DFT results

Within r2SCAN molecular dynamics, the recoil ejection of NH4 from the surface of aminated monoclinic HfO2(001), with 3.8 bridging NH2 and 3.8 bridging OH per nm², then modified (added HCl: 5.7 per nm²) (kick along the outward normal to the group NH4 as a whole, which has no covalent bonds to the surface and whose N lies 0.54 Å below the highest atom, 1.06 nm² cell at 0 K, one trajectory after a recoil of 1.122 eV, the departing fragment being the kicked atoms with any ligands that hung on them, less any that have broken away) (remark: may be off, as the trajectory didn't conserve energy well) is found to have a vertical rise of the escaping fragment at 175.3 fs of 3.51 angstrom.